1. MoSi2 (I4/mmm), 0.2 at.% excess Si: RPBE + dilute-defect thermodynamics (remark: the same calculation in r2SCAN missed its lab check on diffusion in compounds; a lower path may exist; may not be converged with the cell's size) effective activation energy at 300 °C of diffusion by the Mo vacancy, formation plus migration (in the basal plane) 5.30 eV, effective activation energy at 300 °C of diffusion by the Si antisite-vacancy pair, formation plus migration (in the basal plane) 4.12 eV, effective activation energy at 300 °C of diffusion by the divacancy, formation plus migration (in the basal plane) 6.23 eV, effective activation energy at 300 °C of diffusion by the Mo interstitial, formation plus migration (in the basal plane) 11.49 eV